Calculated properties

Within r2SCAN+U+rVV10, monoclinic CsAgMnBr4 (P2_1/m) is found to have a magnetic moment of 0.00 Bohr magnetons per atom.

Within DFT (r2SCAN), TiFeCoSn (F-43m) is found to have a magnetic moment of 0.00 Bohr magnetons per atom.